- lead dihydride (space group P41212, #92): r2SCAN meta-GGA density 6.689 g/cm³, mean distance to the nearest neighbour 1.940 Å, lattice constant a 4.984 Å, lattice constant c 8.365 Å, mean distance from the H site to its 2 nearest neighbours 2.091 Å
- ordered Rb0.5Li0.5TaO3 (space group Pmm2, #25), +2% uniaxial strain parallel to [100]: DFT (PBEsol) electron effective mass 0.48 m_e